bismuthinite (Bi2S3) (Pnma)
functional: MS1
remark: doubtful: it includes the strain energy of another functional's geometry
ΔHf: -0.28 eV atom⁻¹
experiment: formation enthalpy -143.1 kJ/mol (orthorhombic, 298 K)

Au1 Sc1, thin (110)-oriented layer, around 14 angstroms thick, outermost scandium swapped out for manganese
functional: HSE06
theoretical bandgap energy: 0.00 eV

Cd4 Se2 Te3 Zn1 (#5), I at the Te position (site 3 of 3), substituted fraction x = 1/9
functional: r2SCAN+D3(BJ)
theoretical widest DOS gap near the Fermi level EF: 0.969 eV
theoretical electronic gap between occupied and empty levels: 0.000 eV

Cu1 Ge2 O7 Sr2 (#113)
functional: PBEsol+DMFT
maximum long-time d-shell magnetic moment in the paramagnetic phase: 0.946 Bohr magnetons
largest unscreened (instantaneous) d-shell local moment: 0.978 Bohr magnetons

C2 Cs1 O2 (#12), neutral interstitial Cs, 40-atom simulation cell
functional: LDA
theoretical widest DOS gap near the Fermi level EF: 2.062 eV
theoretical electronic gap between occupied and empty levels: 0.114 eV

Ba2Pt5Cu5 (Pmmm), neutral Pt vacancy (next to 4 Cu and 4 Pt), 24-atom cell
functional: r2SCAN
electronic density of states near the Fermi level (within about 0.4 eV): 0.341 states/eV per atom

Al1 Co1 Rh1 Ru1 (#156)
functional: PBEsol
remark: without LO-TO splitting
highest phonon wavenumber at q = 0 (without LO–TO splitting): 373 1/cm

Mo1 Ni2 Si3 (#160), (11-20) surface, 5.6 Å thick
functional: HSE06
remark: doubtful: it includes the strain energy of another functional's geometry
surface energy: 2.00 J/m^2

O5 Ti1 W1 (#8)
functional: PBEsol
K0: 150 GPa

As1 Cs1 Pb1 (#8), Rb at the Cs position, substituted fraction x = 1/12
functional: PBEsol
substitutional energy: 0.11 eV

Mg3PtPd2Zn3 (P-62m), neutral O interstitial, 27-atom cell
functional: r2SCAN
maximum change in position of a host atom: 0.726 Å

Y3Sc2Al3O12 garnet, neutral Y-on-Sc antisite, 80-atom simulation cell
functional: r2SCAN+D3(BJ)
theoretical widest DOS gap near the Fermi level EF: 4.903 eV
theoretical electronic gap between occupied and empty levels: 4.903 eV
experiment: undoped Y3Sc2Al3O12 (garnet, Ia-3d): band gap 6.0 eV (298 K)

Ge1 Si11 Sn2 (#8), In at the Sn position (site 1 of 2), substituted fraction x = 1/6
functional: r2SCAN
substitutional energy: 0.35 eV

Hg1 S1 Se3 Zn3 (#8), (010) surface, 6.0 Å thick
functional: PBEsol
surface energy: 0.38 J/m^2

Co2 Ni1 Si4 Ti2 (#164), (11-20) surface, 3.8 Å thick
functional: LDA
remark: doubtful: it includes the strain energy of another functional's geometry
surface energy: 2.18 J/m^2

Al2 As3 Ga1 (#36), neutral vacancy on the Ga sublattice, 72-atom simulation cell
functional: BEEF-vdW
remark: doubtful: the moment doesn't fit the electron count, so bands are partly filled on this k-mesh
total magnetic moment per cell: 1.749 Bohr magnetons
maximum local spin moment: 0.247 Bohr magnetons